DFT results

## GaN, copper substituting for gallium, charge +1, spin 3/2, about C3v symmetry, nucleus: Ga with 4 N at 1.94 to 1.96 Å, 5.2 Å from the atom with the most spin
PBEsol on HSE06 geometries results
e²qQ/h for ⁶⁹Ga: 4.67 MHz
local spin population from Voronoi analysis: -0.001 electrons

## β-Ga2O3 in C2/m, No. 12, oxygen interstitial complexed with aluminum substituting for gallium, charge -1, spin 1/2, on the Ga site with 6 O at a mean 2.00 Å, about C1 symmetry, nucleus: Ga with 6 O at 1.93 to 2.15 Å, 2.54 Å from the atom with the most spin
PBEsol on HSE06 geometries results
remark: this charge is never the stable one
e²qQ/h for ⁶⁹Ga: 19.6 MHz
local spin population from Voronoi analysis: -0.003 electrons

## InGaZnO4 in P2/m, Zn on Ga's site, Ga and Zn ordered in rows, charge 0, spin 1/2, about Cs symmetry, nucleus: Ga with 5 O at 1.88 to 2.00 Å, 1.94 Å from the atom with the most spin
r2SCAN on HSE06 geometries results
e²qQ/h for ⁶⁹Ga: 18.3 MHz
local spin population from Voronoi analysis: -0.009 electrons